Calculated properties

When an adlayer of NH2 on Si/Ti-terminated C54-TiSi2(131) (axes a < b < c) (1.11 nm² cell) is calculated with rev-vdW-DF2 (remark: the surface itself rearranges), the work function at a coverage of 11.8 per nm² is 2.29 eV and the layer-averaged Bader charge of the adsorbates at a surface density of 11.8 nm⁻² is -0.75 e. When a freestanding 0.46-nm-thick (100)-oriented thin film of zirconium(III) nitride in Fm-3m, #225 (number of atomic layers N = 2) is calculated with RPBE on rescaled r2SCAN geometries (remark: this method missed its lab check on elements' work functions), the electron work function is 2.40 eV. When pseudomorphic Fe on monolayer h-BN (overlayer coverage Θ = 1 monolayer) is calculated with r2SCAN+rVV10, the work function, φ is 4.91 eV, the nearest-neighbor distance from the first layer to substrate N is 2.40 Å, the Bader partial charge per atom in the first layer is 0.08 e, the abs(ms) per atom in the topmost layer, Hirshfeld partitioning is 2.98 μ_B and the d-band centre of the outermost atomic layer, referenced to the Fermi energy is -1.16 eV. When a freestanding 0.27-nm-thick (110)-oriented thin film of elemental rhodium in Fm-3m, #225 (number of atomic layers N = 2) is calculated with PBEsol on rescaled r2SCAN geometries (remark: this method missed its lab check on elements' work functions), the electron work function is 5.18 eV. We ran r²SCAN on a freestanding 1.43-nm-thick (111)-oriented thin film of gold in Fm-3m, #225 (number of atomic layers N = 6) (remark: this method missed its lab check on elements' work functions) and found that its electron work function is 5.19 eV. We ran rev-vdW-DF2 on an adlayer of atomic Si on Mo(111) (1.2 nm² cell) and found that its work function at a coverage of 8.3 per nm² is 4.99 eV, its layer-averaged Bader charge of the adsorbates at a surface density of 8.3 nm⁻² is -0.27 e, its work function at a coverage of 11.6 per nm² is 4.86 eV, its layer-averaged Bader charge of the adsorbates at a surface density of 11.6 nm⁻² is -0.17 e, its work function at a coverage of 14.1 per nm² is 4.78 eV and its layer-averaged Bader charge of the adsorbates at a surface density of 14.1 nm⁻² is -0.14 e. We ran rev-vdW-DF2 on the SiH* adlayer on Ni–Si-terminated NiSi(010) (cell axes b < a < c) (A = 1.16 nm²) (remark: a forced packing, past saturation) and found that its work function at a coverage of 14.7 per nm² is 4.51 eV and its layer-averaged Bader charge of the adsorbates at a surface density of 14.7 nm⁻² is 0.09 e. When an overlayer of SiCl on Si-terminated Mo5Si3(110) (A = 1.01 nm²) is calculated with rev-vdW-DF2, the work function at a coverage of 4.0 per nm² is 5.38 eV, the layer-averaged Bader charge of the adsorbates at a surface density of 4.0 nm⁻² is -0.07 e, the work function at a coverage of 6.0 per nm² is 5.55 eV, the layer-averaged Bader charge of the adsorbates at a surface density of 6.0 nm⁻² is -0.05 e, the work function at a coverage of 7.0 per nm² is 5.51 eV and the layer-averaged Bader charge of the adsorbates at a surface density of 7.0 nm⁻² is -0.05 e. We ran rev-vdW-DF2 on an overlayer of OH on Si-terminated TaSi2(10-12) (A = 1.53 nm²) (remark: the surface itself rearranges; may be far too high, as forms that rebuild the surface were set aside) and found that its work function at a coverage of 13.8 per nm² is 3.98 eV, its layer-averaged Bader charge of the adsorbates at a surface density of 13.8 nm⁻² is -0.80 e, its work function at a coverage of 17.7 per nm² is 3.07 eV and its layer-averaged Bader charge of the adsorbates at a surface density of 17.7 nm⁻² is -0.81 e. When a freestanding 2.99-nm-thick (0001)-oriented thin film of elemental ruthenium in P6_3/mmc, #194 (thickness: 14 atomic layers, adsorbate: N (ordered, top side only), coverage: 7.9 atoms/nm²) is calculated with RPBE on rescaled r2SCAN geometries (remark: this method missed its lab check on elements' work functions), the work function Φ averaged over both faces is 5.24 eV. When an atomic O adlayer on N-terminated ε-TaN(10-11) (A = 1.12 nm²) is calculated with rev-vdW-DF2 (remark: the surface itself rearranges; at best metastable in rev-vdW-DF2; may be far too high, as forms that rebuild the surface were set aside), the work function at a coverage of 21.4 per nm² is 6.40 eV and the layer-averaged Bader charge of the adsorbates at a surface density of 21.4 nm⁻² is -0.94 e. When an adlayer of Cp on Si-terminated CoSi2(111) (1.49 nm² cell) is calculated with rev-vdW-DF2 (remark: a forced packing, past saturation), the work function at a coverage of 6.1 per nm² is 4.02 eV and the layer-averaged Bader charge of the adsorbates at a surface density of 6.1 nm⁻² is -0.60 e.